Simulation summary

crystal & space group & case & functional & remark & mean electron mass [electron masses] \\
\hline
ordered LiTa$_{0.5}$Nb$_{0.5}$O$_{3}$ & R3 & biaxial ε$_{∥}$ = -0.75%, (11$\bar{2}$0) plane & GGA-PBEsol & - & 1.11 \\
ordered LaGa$_{0.5}$Al$_{0.5}$O$_{3}$ & P4/mmm & - & GGA-PBEsol & - & 0.53 \\
CdHgZn2S4 & P3m1 & -3% biaxial strain in the (0001) plane & r2SCAN meta-GGA & - & 0.13 \\
InSc$_{2}$N$_{3}$ & Cmcm & - & DFT-LDA & - & 0.53 \\
K$_{4}$AgAuSbAs & Cm & +1.5% biaxial strain parallel to (001), zero out-of-plane strain & GGA-PBEsol & - & 0.32 \\
As$_{3}$N$_{5}$ & Imm2 & biaxial ε$_{∥}$ = -2.4%, (100) plane & r2SCAN+rVV10 & - & 0.24 \\
LiAgTa$_{2}$O$_{6}$ & R3 & -1.5% biaxial strain parallel to (0001), zero out-of-plane strain & GGA-PBEsol & - & 0.90 \\
Li$_{4}$AgF$_{5}$ & C2/m & +1.5% biaxial strain parallel to (001), zero out-of-plane strain & GGA-PBE & - & 1.01 \\
ScTaO4 & Cmc21 & - & GGA-PBEsol & doubtful & 2.08 \\
ordered Mg$_{0.5}$Zn$_{0.5}$In$_{2}$O$_{4}$ & F$\bar{4}$3m & - & PBE+D3(BJ) & - & 0.20 \\
Si$_{2}$N$_{2}$O & Cmc2$_{1}$ & biaxial ε$_{∥}$ = -1.6%, (001) plane & PBEsol+D3(BJ) & - & 0.46 \\
GaLuO3 & Imm2 & - & r2SCAN+D3(BJ) & - & 0.34 \\
Zn2InGa3O8 & R-3m & on the lattice of Zn2InAl3O8 & r2SCAN meta-GGA & - & 0.27 \\
2H-WSe$_{2}$ & - & biaxial ε$_{∥}$ = +1%, (0001) plane & DFT-LDA & - & 0.46 \\
TaVO5 & Pm & at 4.5 GPa & GGA-PBE & doubtful & 1.36 \\
macedonite (PbTiO$_{3}$) & - & - & GLLB-SC & doubtful & 1.12 \\